First-principles data

## monoclinic ZrO2 (P21/c), interstitial C, net spin 0 μB at charge +2 and 1 μB at charge +1
HSE06 + one-dimensional multiphonon theory results
remark: one charge is never the lowest (negative U); the host also self-traps holes; depends on where the coupling is taken; such values missed their lab check badly, and real capture can be far faster
hole trapping cross-section at 300 K, direct multiphonon mechanism, trap charge +1 before capture: 7e-23 cm²
hole trapping cross-section at 150 K, direct multiphonon mechanism, trap charge +1 before capture: 1.6e-24 cm²
hole trapping cross-section at 450 K, direct multiphonon mechanism, trap charge +1 before capture: 1.5e-21 cm²
C_p (300 K, direct multiphonon capture, defect charge q = +1 before capture): 4.5e-16 cm³/s
local Arrhenius activation energy of the cross-section for capturing a hole at charge +1, near 300 K: 0.18 eV